{"formula": "In-Zn-O in the amorphous phase (In:Zn at. ratio 2:1)", "case": "O atom (bonded to 3 In and 1 Zn at 2.06 to 2.25 Å), defect-free, quenched sample 8", "xc": "r²SCAN", "remark": "such values missed their lab check; a learned potential made the glass", "¹⁷O C_Q [MHz]": 1.59, "asymmetry parameter η of the electric field gradient tensor": 0.66}
{"formula": "amorphous indium gallium zinc oxide with an atomic ratio of In:Ga:Zn = 3:2:1", "case": "O atom (bonded to 3 In and 1 Ga; 3.71 Å from the defect) at interstitial H (charge -1; as a hydroxyl; nearest metals Zn at 2.4 Å, Zn at 2.6 Å, Ga at 2.7 Å, In at 2.7 Å and In at 3.0 Å)", "xc": "HSE06 on r2SCAN geometries", "remark": "such values missed their lab check; a learned potential made the glass; metals trap two of the electrons, and in HSE06 such forms are almost never as stable as charge +1; includes a lasting rearrangement of the glass", "¹⁷O C_Q [MHz]": 2.13}
{"formula": "InGaZnO4 in a low-density amorphous state at 5.53 g/cm³", "case": "O atom (bonded to 4 Zn; to 5 Zn without the defect; 3.41 Å from the defect) at an O vacancy (charge +2; the missing O was bonded to 1 In, 1 Ga and 2 Zn; nearest metals Zn at 1.5 Å, Ga at 2.3 Å, In at 2.4 Å, Ga at 3.2 Å and Zn at 3.3 Å)", "xc": "LAK on r2SCAN geometries", "remark": "such values missed their lab check; a learned potential made the glass", "¹⁷O C_Q [MHz]": -1.79}
{"formula": "Ga-Zn-O in the amorphous phase (Ga:Zn at. ratio 1:1)", "case": "O atom (bonded to 3 Ga; 3.37 Å from the defect) at an O vacancy holding one H (charge +1; as H on metal; the missing O was bonded to 2 Ga and 1 Zn; nearest metals Ga at 1.8 Å, Ga at 1.9 Å, Zn at 2.6 Å, Zn at 2.9 Å and Ga at 3.3 Å)", "xc": "LAK on r2SCAN geometries", "remark": "such values missed their lab check; a learned potential made the glass", "¹⁷O C_Q [MHz]": 5.09}
{"formula": "Ga-Zn-O in the amorphous phase (Ga:Zn at. ratio 1:5)", "case": "O atom (neighbours Ga at 1.85 Å (which has 4 O), Ga at 1.89 Å (4 O), Zn at 2.13 Å (2 O), Zn at 2.20 Å (5 O); 3.36 Å from the defect) at an O vacancy holding one H (charge -1; as H on metal; the missing O was bonded to 1 Ga and 3 Zn; nearest metals Zn at 1.6 Å, Zn at 2.2 Å, Zn at 2.2 Å, Ga at 2.3 Å and Zn at 3.3 Å)", "xc": "HSE06 on r2SCAN geometries", "remark": "such values missed their lab check; a learned potential made the glass; it may ionize in a larger cell; metals trap two of the electrons, and in HSE06 such forms are almost never as stable as charge +1; the sign means little, as η is near 1", "¹⁷O C_Q [MHz]": 4.38, "asymmetry parameter η of the electric field gradient tensor": 0.96}
{"formula": "non-crystalline Ga2O3", "case": "O atom (bonded to 3 Ga at 1.88 to 1.90 Å), defect-free, quenched sample 6", "xc": "r²SCAN", "remark": "such values missed their lab check; a learned potential made the glass", "¹⁷O C_Q [MHz]": 4.60, "asymmetry parameter η of the electric field gradient tensor": 0.22}
{"formula": "Ga-Zn-O in the amorphous phase (Ga:Zn at. ratio 1:2)", "case": "O atom (of a hydroxyl; neighbours Zn at 1.91 Å (which has 4 O), Zn at 1.96 Å (4 O); H at 0.984 Å; 0.98 Å from the defect) at interstitial H (charge +1; as a hydroxyl; nearest metals Zn at 2.3 Å, Zn at 2.4 Å, Ga at 2.5 Å, Zn at 2.8 Å and Zn at 3.0 Å)", "xc": "r²SCAN", "remark": "such values missed their lab check; a learned potential made the glass", "¹⁷O C_Q [MHz]": 6.89, "asymmetry parameter η of the electric field gradient tensor": 0.35}
{"formula": "amorphous In-Ga-Zn oxide (In:Ga:Zn = 1:2:1)", "case": "O atom (bonded to 2 Ga and 1 Zn; 3.17 Å from the defect) at an O vacancy with one H 3.5 Å away (charge -1; as H on metal; the missing O was bonded to 1 In and 2 Ga; the metals nearest to the vacant site are In at 1.5 Å, Ga at 1.7 Å, In at 2.6 Å, Ga at 2.9 Å and Ga at 3.2 Å)", "xc": "HSE06 on r2SCAN geometries", "remark": "such values missed their lab check; a learned potential made the glass; metals trap two of the electrons, and in HSE06 such forms are almost never as stable as charge +1", "¹⁷O C_Q [MHz]": 3.95}
{"formula": "In-Ga-O in the amorphous phase (In:Ga at. ratio 2:1)", "case": "O atom (bonded to 2 In and 2 Ga at 1.95 to 2.37 Å), defect-free, quenched sample 4", "xc": "HSE06 on r2SCAN geometries", "remark": "such values missed their lab check; a learned potential made the glass", "¹⁷O C_Q [MHz]": -2.38}
{"formula": "amorphous Ga-Zn oxide (Ga:Zn = 2:1)", "case": "O atom (bonded to 4 Ga; 2.57 Å from the defect) at interstitial H (charge -1; as H on metal; nearest metals Ga at 1.7 Å, Ga at 1.8 Å, Zn at 2.7 Å, Zn at 3.0 Å and Ga at 3.1 Å)", "xc": "LAK on r2SCAN geometries", "remark": "such values missed their lab check; a learned potential made the glass; usually not the lowest form at this charge", "¹⁷O C_Q [MHz]": 2.89}
{"formula": "amorphous indium gallium zinc oxide with an atomic ratio of In:Ga:Zn = 4:1:1", "case": "O atom (bonded to 1 In, 1 Ga and 1 Zn; to 2 In, 1 Ga and 1 Zn without the defect; 2.54 Å from the defect) at an O vacancy with one H 4.0 Å away (charge -1; as H on metal; the missing O was bonded to 4 In; the metals nearest to the vacant site are In at 1.7 Å, In at 1.9 Å, In at 2.0 Å, Zn at 3.7 Å and Ga at 3.8 Å)", "xc": "LAK on r2SCAN geometries", "remark": "such values missed their lab check; a learned potential made the glass; metals trap two of the electrons, and in HSE06 such forms are almost never as stable as charge +1", "¹⁷O C_Q [MHz]": 4.52}
{"formula": "In-Zn-O in the amorphous phase (In:Zn at. ratio 1:1)", "case": "O atom (bonded to 3 In and 1 Zn at 1.92 to 2.28 Å), defect-free, quenched sample 7", "xc": "HSE06 on r2SCAN geometries", "remark": "such values missed their lab check; a learned potential made the glass", "¹⁷O C_Q [MHz]": 1.18}